Calculated properties

[r²SCAN] Sc5Ru4Ga (space group P4/mmm): a = 3.238 angstrom, unit-cell parameter c = 16.02 angstrom, crystal density = 6.907 g/cm³, mean nearest-neighbour distance = 2.750 angstrom, minimum interatomic distance = 2.695 angstrom
[HSE06+D3(BJ)] Sb6SeS5 (space group P1) (remark: doubtful): electronic density of states near the Fermi level (within about 0.4 eV) = 0.066 states/eV per atom